First-principles data

compound & space group & case & functional & remark & result \\
\hline
MgGeAs2 & P-4m2 & - & DFT-r2SCAN & - & D(E) averaged from about 0.2 eV below to about 0.2 eV above EF 0.085 states/eV per atom; shear modulus (VRH average) 27.01 GPa; aggregate Young's modulus Y (VRH) 70.42 GPa; elastic stiffness coefficient c11 107.0 GPa; elastic stiffness coefficient c12 22.10 GPa; elastic stiffness coefficient c13 44.55 GPa \\
PdGeSe4 & P2/m & +3% biaxial strain in the (100) plane, other dimensions held & rev-vdW-DF2 & - & D(E) averaged from about 0.2 eV below to about 0.2 eV above EF 0.304 states/eV per atom; elastic strain energy 18.26 meV/atom; mean in-plane stress (negative in compression) 4.162 GPa \\
Hf3Co2Si4 & C2/m & - & DFT-PBEsol & - & D(E) averaged from about 0.2 eV below to about 0.2 eV above EF 0.575 states/eV per atom \\
HfZrPtCo & F-43m & - & DFT-PBEsol & - & D(E) averaged from about 0.2 eV below to about 0.2 eV above EF 1.039 states/eV per atom; Fermi-surface average of vF 4.476 10⁵ m/s; shear modulus (VRH average) 27.43 GPa; aggregate Young's modulus Y (VRH) 78.11 GPa; elastic stiffness coefficient c11 189.9 GPa; elastic stiffness coefficient c12 161.2 GPa \\
HfSi2 & P6222 & - & r2SCAN-L & - & D(E) averaged from about 0.2 eV below to about 0.2 eV above EF 0.339 states/eV per atom \\
Nb3Si2 & P4/mbm & +0.8% biaxial strain in the (100) plane & DFT-r2SCAN & - & D(E) averaged from about 0.2 eV below to about 0.2 eV above EF 0.634 states/eV per atom; elastic strain energy 2.044 meV/atom; mean in-plane stress (negative in compression) 2.869 GPa \\
Ni4PtPd2Co & P4/mmm & - & AM05+SOC & - & D(E) averaged from about 0.2 eV below to about 0.2 eV above EF 1.469 states/eV per atom; maximum local spin moment 1.910 Bohr magnetons; magnitude of the largest atomic orbital magnetic moment 0.095 Bohr magnetons \\
PtPd4Se & C2/m & - & DFT-PBEsol & - & D(E) averaged from about 0.2 eV below to about 0.2 eV above EF 0.743 states/eV per atom \\
Nb3AlN & Cmcm & on the lattice of Nb3GaN & SCAN+rVV10 & - & D(E) averaged from about 0.2 eV below to about 0.2 eV above EF 0.501 states/eV per atom \\
ZrHfB4 & P6/mmm & -2% biaxial strain in the (10-10) plane & DFT-HSE06 & - & D(E) averaged from about 0.2 eV below to about 0.2 eV above EF 0.089 states/eV per atom; elastic strain energy 17.01 meV/atom; mean in-plane stress (negative in compression) -14.04 GPa \\
WZrGe & P4/nmm & - & revTPSS & - & D(E) averaged from about 0.2 eV below to about 0.2 eV above EF 0.640 states/eV per atom \\
Ru2ScKO6 & P4/mmm & - & DFT-PBEsol & - & D(E) averaged from about 0.2 eV below to about 0.2 eV above EF 0.578 states/eV per atom \\
Al2Ir3Ta & P4/mmm & at 10 GPa & DFT-HSE06 & - & D(E) averaged from about 0.2 eV below to about 0.2 eV above EF 0.215 states/eV per atom \\
Pb2La & Cmmm & - & r2SCAN-L & - & D(E) averaged from about 0.2 eV below to about 0.2 eV above EF 0.534 states/eV per atom \\
La2AgO3H & Immm & - & rVV10 & - & D(E) averaged from about 0.2 eV below to about 0.2 eV above EF 0.111 states/eV per atom \\
In3Ir4Fe & P4/mmm & +2.4% biaxial strain in the (001) plane, other dimensions held & GAM & doubtful: it relaxed to a cell whose proportions differ from the given one's by over 8% & D(E) averaged from about 0.2 eV below to about 0.2 eV above EF 0.729 states/eV per atom; degree of spin polarisation around EF -31.44 %; maximum local spin moment 3.454 Bohr magnetons; elastic strain energy 18.55 meV/atom; mean in-plane stress (negative in compression) 7.403 GPa \\